Simulation summary

C2H12ClNNa2O8P2 [P2_1/m] by r²SCAN+rVV10 → average atomic basin volume of chlorine from Bader analysis 35.2 Å3
C4H2Ag2O4 [P2_1/c] by r²SCAN+rVV10 → average atomic basin volume of silver from Bader analysis 18.2 Å3, average atomic basin volume of hydrogen from Bader analysis 4.9 Å3, average atomic basin volume of carbon from Bader analysis 6.6 Å3, average atomic basin volume of oxygen from Bader analysis 13.9 Å3
SrLaRh2Al4 [Amm2] by r2SCAN meta-GGA → average atomic basin volume of strontium from Bader analysis 19.1 Å3, average atomic basin volume of lanthanum from Bader analysis 24.3 Å3, average atomic basin volume of rhodium from Bader analysis 33.7 Å3, average atomic basin volume of aluminum from Bader analysis 14.6 Å3
BaAu4As3 [P4/mmm] by r2SCAN meta-GGA → average atomic basin volume of barium from Bader analysis 25.0 Å3, average atomic basin volume of gold from Bader analysis 23.0 Å3, average atomic basin volume of arsenic from Bader analysis 20.1 Å3
Ti6CoGe2 [P-62m] by r2SCAN meta-GGA → average atomic basin volume of titanium from Bader analysis 12.2 Å3, average atomic basin volume of cobalt from Bader analysis 20.7 Å3, average atomic basin volume of germanium from Bader analysis 23.5 Å3
Sc2NiGe3 [Cm] by r2SCAN meta-GGA → average atomic basin volume of scandium from Bader analysis 11.5 Å3, average atomic basin volume of nickel from Bader analysis 15.5 Å3, average atomic basin volume of germanium from Bader analysis 20.7 Å3
Ni2RuRh [I-4m2] by r2SCAN meta-GGA → average atomic basin volume of nickel from Bader analysis 10.2 Å3, average atomic basin volume of ruthenium from Bader analysis 13.8 Å3, average atomic basin volume of rhodium from Bader analysis 13.9 Å3
Sr3GaAl3 [C2/m] by r2SCAN meta-GGA → average atomic basin volume of strontium from Bader analysis 22.7 Å3, average atomic basin volume of gallium from Bader analysis 34.0 Å3, average atomic basin volume of aluminum from Bader analysis 34.4 Å3
V5Mn4P4 [I4/m] by r2SCAN meta-GGA → average atomic basin volume of vanadium from Bader analysis 10.3 Å3, average atomic basin volume of manganese from Bader analysis 10.4 Å3, average atomic basin volume of phosphorus from Bader analysis 16.2 Å3
CaPd2Sb2 [P4/nmm] by r2SCAN meta-GGA → average atomic basin volume of calcium from Bader analysis 15.3 Å3, average atomic basin volume of palladium from Bader analysis 22.7 Å3, average atomic basin volume of antimony from Bader analysis 26.3 Å3
Ba3Mg2In7 [R-3m] by r2SCAN meta-GGA → average atomic basin volume of barium from Bader analysis 30.0 Å3, average atomic basin volume of magnesium from Bader analysis 9.7 Å3, average atomic basin volume of indium from Bader analysis 34.9 Å3
LiLa2Ge4Si2 [Cmmm] by r2SCAN meta-GGA → average atomic basin volume of lithium from Bader analysis 2.7 Å3, average atomic basin volume of lanthanum from Bader analysis 22.6 Å3, average atomic basin volume of germanium from Bader analysis 23.4 Å3, average atomic basin volume of silicon from Bader analysis 25.8 Å3
Zr3RhIr2 [Immm] by r2SCAN meta-GGA → average atomic basin volume of zirconium from Bader analysis 13.0 Å3, average atomic basin volume of rhodium from Bader analysis 20.7 Å3, average atomic basin volume of iridium from Bader analysis 24.9 Å3
Cu5FeS4 [Pm] by r2SCAN meta-GGA → average atomic basin volume of copper from Bader analysis 12.5 Å3, average atomic basin volume of iron from Bader analysis 12.0 Å3, average atomic basin volume of sulfur from Bader analysis 21.0 Å3
YCuO3 [Pnma] by r2SCAN meta-GGA → average atomic basin volume of yttrium from Bader analysis 11.9 Å3, average atomic basin volume of copper from Bader analysis 8.2 Å3, average atomic basin volume of oxygen from Bader analysis 12.1 Å3
In15SnO24 [R-3] by r2SCAN meta-GGA → average atomic basin volume of indium from Bader analysis 12.6 Å3, average atomic basin volume of tin from Bader analysis 10.7 Å3, average atomic basin volume of oxygen from Bader analysis 13.6 Å3
ZrFeIr [Imma] by r2SCAN meta-GGA → average atomic basin volume of zirconium from Bader analysis 13.7 Å3, average atomic basin volume of iron from Bader analysis 12.6 Å3, average atomic basin volume of iridium from Bader analysis 21.4 Å3
SrMgSb2 [Pnma] by r²SCAN+rVV10 → average atomic basin volume of strontium from Bader analysis 20.9 Å3, average atomic basin volume of magnesium from Bader analysis 7.2 Å3, average atomic basin volume of antimony from Bader analysis 45.6 Å3
Gd2Mn3Sb4S12 [P-1] by r2SCAN meta-GGA → average atomic basin volume of gadolinium from Bader analysis 16.6 Å3, average atomic basin volume of manganese from Bader analysis 11.8 Å3, average atomic basin volume of antimony from Bader analysis 21.8 Å3, average atomic basin volume of sulfur from Bader analysis 25.5 Å3
CaLa2Pt9 [R-3m] by r2SCAN meta-GGA → average atomic basin volume of calcium from Bader analysis 13.5 Å3, average atomic basin volume of lanthanum from Bader analysis 19.4 Å3, average atomic basin volume of platinum from Bader analysis 19.7 Å3
LaCuSn2 [Cmcm] by r2SCAN meta-GGA → average atomic basin volume of lanthanum from Bader analysis 24.6 Å3, average atomic basin volume of copper from Bader analysis 16.8 Å3, average atomic basin volume of tin from Bader analysis 28.2 Å3
NiC4N6 [P4_2/mnm] by r2SCAN meta-GGA → average atomic basin volume of nickel from Bader analysis 8.7 Å3, average atomic basin volume of carbon from Bader analysis 7.5 Å3, average atomic basin volume of nitrogen from Bader analysis 17.8 Å3
In7Cl9 [Pa-3] by r²SCAN+rVV10 → average atomic basin volume of indium from Bader analysis 25.9 Å3, average atomic basin volume of chlorine from Bader analysis 28.5 Å3
La5In2Sb [I4/mcm] by r2SCAN meta-GGA → average atomic basin volume of lanthanum from Bader analysis 28.7 Å3, average atomic basin volume of indium from Bader analysis 38.0 Å3, average atomic basin volume of antimony from Bader analysis 42.9 Å3